First-principles data

Within r2SCAN meta-GGA, La6RhIrIn2 (R-3) is found to have an EFG asymmetry parameter η at the La site of 0.59.